Computed values

According to AM05, ScLa2Ga3 (P4/mmm) has a softest optical mode frequency at q = 0 (negative if unstable) of 66.77 cm-1.